Q: What does r2SCAN give for defect complex V_O + 2 H near the heterointerface of an amorphous HfO$_{2}$ film on amorphous InGaZn$_{4}$O$_{7}$ (1.8 Å into the amorphous InGaZn4O7 from interface 1) (remark: one site in one model; one charge is only metastable; the glass itself may hold the carrier; the same calculation in HSE06 missed its lab check)?
A: The ε(+1/0) − E$_{VBM}$, a-InGaZn$_{4}$O$_{7}$ is 1.77 eV.

Q: What does r2SCAN give for V_O with added H near the a-Al$_{2}$O$_{3}$/a-InGaZn$_{4}$O$_{7}$ interface (0.7 Å into the amorphous Al2O3 from interface 1) (remark: one site in one model; one charge is only metastable; the passivant doesn't stay bonded at the defect; includes a wider rearrangement of the stack; its depth differs with its charge; the same calculation in HSE06 missed its lab check)?
A: The ε(+3/+2) − E$_{VBM}$, a-InGaZn$_{4}$O$_{7}$ is 3.75 eV and the ε(+3/+1) − E$_{VBM}$, a-InGaZn$_{4}$O$_{7}$ is 1.98 eV.